DFT results

pristine Rh(111), Cl atom (bonded to H, and to Rh of the surface) of intact adsorbed HCl, coverage 1.01 per nm² / PBEsol ΔSCF on r2SCAN+rVV10 geometries (remark: not checked against measurements; at best metastable, as a reacted form is lower) / core-level Cl 2p3/2 binding-energy shift (relative to Cl bonded to H in gaseous HCl, after adding the adsorbate-free surface's work function): -1.87 eV